Within r²SCAN, the Ag_Cu–P_Cu defect pair in Cu (Fm-3m, cubic) (108-site supercell, 4.38 Å apart, on lattice sites 4.37 Å apart, sharing 2 host neighbours) is found to have a minimum P-Cu distance of 2.50 Å and a displacement of P from the ideal lattice site of 0.01 Å.